{"compound": "AlInMgS₄", "space_group": "Imma", "method": "r2SCAN", "elastic constant C11 [GPa]": 140, "elastic constant C12 [GPa]": 40.2, "elastic constant C13 [GPa]": 64.0, "elastic constant C22 [GPa]": 148, "elastic constant C23 [GPa]": 66.3, "elastic constant C33 [GPa]": 121}
{"compound": "Nb3Mo2Rh", "space_group": "Cmmm", "method": "r2SCAN", "ratio of absorption cross-section to particle volume for a small sphere suspended in water at wavelengths of 400 to 700 nm [μm²/μm³]": 9.7, "ratio of absorption cross-section to particle volume for a small sphere suspended in water at wavelengths of 700 to 1350 nm [μm²/μm³]": 2.3}
{"compound": "InCl", "space_group": "Cmcm", "method": "r2SCAN+rVV10", "c-axis hole effective mass [m_e]": 0.21, "m_h* (∥ a) [m_e]": 0.34, "effective mass of holes in the b direction [m_e]": 1.8}
{"compound": "ScB₁₂C₂", "space_group": "Imma", "method": "r2SCAN", "elastic constant C44 [GPa]": 221, "elastic constant C55 [GPa]": 268, "elastic constant C66 [GPa]": 211}
{"compound": "PdYbGe", "space_group": "Imm2", "method": "r2SCAN", "volume per atom [Å³ per atom]": 19}
{"compound": "Sb₂Te₃", "space_group": "C2/m", "method": "r2SCAN+rVV10", "elastic constant C44 [GPa]": 34.9, "elastic constant C55 [GPa]": 17.6, "elastic constant C66 [GPa]": 11.9, "elastic constant C15 [GPa]": -8.5, "elastic constant C25 [GPa]": 8.0, "elastic constant C35 [GPa]": -1.1}
{"compound": "Ag₄Ca₇Sr₃", "space_group": "C2/m", "method": "r2SCAN", "strontium 4d density of states at the Fermi energy per eV per strontium atom": 0.83, "calcium 3d density of states at the Fermi energy per eV per calcium atom": 0.68, "silver 4d density of states at the Fermi energy per eV per silver atom": 0.022}
{"compound": "Tm₂BaO₄", "space_group": "Pnma", "method": "r2SCAN", "Ba 5p orbital occupancy per atom": 5.9, "occupied Ba 5p band center relative to the valence band maximum [eV]": -10.60, "Tm 5d orbital occupancy per atom": 1.3, "occupied Tm 5d band center relative to the valence band maximum [eV]": -2.00, "O 2p orbital occupancy per atom": 5.1, "occupied O 2p band center relative to the valence band maximum [eV]": -1.38}
{"compound": "SrNi2Si2N", "space_group": "I4/mmm", "method": "r2SCAN", "nearest-neighbour Si–N distance [Å]": 1.73, "nearest-neighbour Ni–Si distance [Å]": 2.27, "nearest-neighbour Sr–N distance [Å]": 2.71}
{"compound": "CoPt5Zn4", "space_group": "P4/mmm", "method": "r2SCAN", "cobalt 3d density of states at the Fermi energy per eV per cobalt atom": 0.94, "platinum 5d density of states at the Fermi energy per eV per platinum atom": 0.20, "zinc 3d density of states at the Fermi energy per eV per zinc atom": 0.008}
{"compound": "CoZnRb₂F₆", "space_group": "Fm3̄m", "method": "HSE06", "computed bandgap energy [eV]": 5.2}
{"compound": "Ca3Mg2", "space_group": "P4/mbm", "method": "r2SCAN", "EFG tensor eigenvalue V_zz for Mg [×10²¹ V/m²]": 0.68, "Mg quadrupolar asymmetry parameter η_Q": 0.82, "absolute value of the nuclear quadrupole coupling constant of magnesium [MHz]": 3.29, "highest NQR transition frequency for Mg [MHz]": 0.897}
{"compound": "RhTa₂Hf₂", "space_group": "I4/mmm", "method": "r2SCAN", "formation energy [eV per atom]": -0.4}
{"compound": "CaP₇", "space_group": "P2₁/c", "method": "r2SCAN", "elastic constant C46 [GPa]": 13.3}
{"compound": "Na₂KH₃", "space_group": "P3̄m1", "method": "r2SCAN", "electron DOS mass m_de [m_e]": 1.5, "conduction band effective density of states N_c at 300 K [cm^-3]": 4.6e+19, "energy offset of the second conduction band from the first [eV]": 1.14, "m_h* [m_e]": 2.5, "hole DOS mass m_dh [m_e]": 16, "N_v at 300 K [cm^-3]": 1.6e+21}
{"compound": "Sn₂CuRhLa", "space_group": "P2₁/m", "method": "r2SCAN", "spectral width of the hyperbolic regime [eV]": 0.00, "mean imaginary part of the interband dielectric function from 800 to 2500 nm": 29}